Calculated properties

Q: What does r2SCAN give for Rb2K3NaF6 (C2/m)?
A: The formation energy per atom is -2.9 eV per atom.

Task: estimate the r2SCAN+rVV10 result for RaSiAs2 (No. 122).
Answer: formation energy per atom -0.7 eV per atom

Task: estimate the r2SCAN result for Zn4ScCa (No. 47).
Answer: formation energy per atom -0.3 eV per atom

Q: What does r2SCAN give for Ir6W5V (No. 71)?
A: The formation energy per atom is -0.3 eV per atom.

Task: estimate the r2SCAN+rVV10 result for CsC2N2I3 (No. 59).
Answer: formation energy per atom 0.0 eV per atom

Q: What does r2SCAN give for Na3InF6 (R-3)?
A: The formation energy per atom is -2.9 eV per atom.

Task: estimate the r2SCAN result for MoEr2O6 (No. 15).
Answer: formation energy per atom -3.3 eV per atom

Q: What does r2SCAN+rVV10 give for ordered Cs0.625K0.375Cl (No. 166)?
A: The formation energy per atom is -2.3 eV per atom.

Task: estimate the r2SCAN+rVV10 result for CuAg2Br6 (No. 14).
Answer: formation energy per atom -0.3 eV per atom

Q: What does r2SCAN give for AlGaRu2Fe2Ti2 (No. 115)?
A: The formation energy per atom is -0.5 eV per atom.

Task: estimate the r2SCAN+rVV10 result for GaInCs2S4 (No. 70).
Answer: formation energy per atom -1.2 eV per atom

Task: estimate the r2SCAN result for Pd2Sr3RaO4F4 (No. 99).
Answer: formation energy per atom -2.8 eV per atom

Q: What does r2SCAN give for Au3Pd4Fe (No. 123)?
A: The formation energy per atom is -0.1 eV per atom.

Task: estimate the r2SCAN result for GaAuMg2 (No. 225).
Answer: formation energy per atom -0.4 eV per atom

Task: estimate the r2SCAN+rVV10 result for CeSrAsP (No. 160).
Answer: formation energy per atom -1.5 eV per atom

Task: estimate the r2SCAN result for Mn5Sc2B4 (No. 69).
Answer: formation energy per atom -0.3 eV per atom

Task: estimate the r2SCAN result for Pb2Cd2EuCa (No. 156).
Answer: formation energy per atom -0.5 eV per atom

Q: What does r2SCAN give for In6Ti5Sc (No. 71)?
A: The formation energy per atom is -0.3 eV per atom.

Task: estimate the r2SCAN result for Al2Au8Ag3 (No. 10).
Answer: formation energy per atom -0.1 eV per atom

Task: estimate the r2SCAN result for Ti4CSb2P (No. 164).
Answer: formation energy per atom -0.8 eV per atom

Task: estimate the r2SCAN result for Sn2PdMg2 (No. 141).
Answer: formation energy per atom -0.4 eV per atom

Q: What does r2SCAN give for Sn3ZnY4 (No. 25)?
A: The formation energy per atom is -0.7 eV per atom.

Q: What does r2SCAN+U give for LiCrP2O7 (P21)?
A: The formation energy per atom is -2.5 eV per atom.

Task: estimate the r2SCAN result for NpAgNa2O6 (No. 12) (remark: Its Ag is formally divalent, but has no moment here. Opposed spins weren't tried, and may lie lower and have a far wider gap, so this state and its values may be false).
Answer: formation energy per atom -1.8 eV per atom

Q: What does r2SCAN give for AuSbO4 (No. 15)?
A: The formation energy per atom is -0.8 eV per atom.

Q: What does r2SCAN give for Sn3MnNa4S8 (No. 166)?
A: The formation energy per atom is -0.9 eV per atom.

Task: estimate the r2SCAN+rVV10 result for (C6H8N4)I2 (No. 12).
Answer: formation energy per atom -0.1 eV per atom

Q: What does r2SCAN give for RuAg2F8 (No. 12)?
A: The formation energy per atom is -1.7 eV per atom.

Q: What does r2SCAN+U give for Fe2Mo2O7(SeO3)2·H2O (No. 15)?
A: The formation energy per atom is -1.5 eV per atom.

Task: estimate the r2SCAN result for Ga3NiCa2 (No. 8).
Answer: formation energy per atom -0.5 eV per atom

Q: What does r2SCAN give for Ta2Ti4C3As3 (No. 15)?
A: The formation energy per atom is -0.9 eV per atom.

Q: What does r2SCAN+rVV10 give for YCsSeS (No. 164)?
A: The formation energy per atom is -2.1 eV per atom.